{"compound": "Gd₅O₁₂Y₃(011) surface", "space_group": "I2₁2₁2₁, no. 24", "system": "outermost layer O, subsurface GdO, from the bulk band edges", "method": "r2SCAN meta-GGA", "CBM depth below vacuum [eV]": 0.92}
{"compound": "O₈Ru₃Sr₂(110) surface", "space_group": "C2/m, no. 12", "system": "outermost layer O, subsurface O and Sr, from the bulk band edges", "method": "r2SCAN meta-GGA", "CBM depth below vacuum [eV]": 3.32}